Q: What does DFT (r2SCAN) give for SrPdIn2Si (I4mm)?
A: The plasma frequency is 5.17 eV, the rms Fermi velocity is 8.14 ×10⁵ m/s, the resistivity times mean free path is 15.2 ×10⁻¹⁶ Ω m², the lowest plasma frequency is 5.04 eV, the highest plasma frequency is 5.23 eV and the resistivity times mean free path along best axis is 15.1 ×10⁻¹⁶ Ω m².

Q: What does DFT (r2SCAN) give for tetragonal Ra3SiO5 (I4/mcm)?
A: The energy above hull is 0.0 meV/atom, the cohesive energy is 5.61 eV/atom, the density is 8.01 g/cm³ and the formation energy with spin-orbit coupling is -3.023 eV/atom.